DFT results

| compound | symmetry | system | functional | result |
|---|---|---|---|---|
| AlCu3Ti2 | #65 | - | DFT-PBEsol | D(E) averaged from about 0.2 eV below to about 0.2 eV above EF 0.773 states/eV per atom; DOS spin polarization near EF 6.39 %; maximum atom-resolved spin moment 0.473 Bohr magnetons |
| MgCd4Se5 | I-4 | (100) surface, 19.1 Å film | DFT-HSE06 | theoretical min. direct gap 1.435 eV |
| Zn3Cu2 | #43 | (100) surface, 6.5 Å film | HSEsol | theoretical VBM–CBM gap 0.00 eV |
| cesium dibromoiodide (CsIBr2) | #166 | (10-10) surface, 14.8 Å film | DFT-PBEsol | ionization potential 5.79 eV |
| PtBa2Si | #160 | (11-20) surface, 4.3 Å film | r2SCAN+SOC | workfunction 2.44 eV |
| Hg2MgSSe2 | #1 | - | DFT-r2SCAN | Hill-averaged shear modulus GH 15.29 GPa; Young's modulus (Voigt–Reuss–Hill average) 41.79 GPa; νH 0.367; isotropic aggregate VP 3.403 km/s; isotropic aggregate VS 1.561 km/s; Debye temperature ΘD from the average sound velocity 174.2 K |
| In5NiY3 | - | (10-10) slab, about 13 Å thick (on the ordered crystal's own axes), with Cd for the outermost In | DFT-HSE06 | workfunction 3.40 eV |
| SnZrGeSiO8 | #6 | - | MACE-MPA-0 (machine-learned potential) | enthalpy of formation -2.36 eV atom⁻¹ |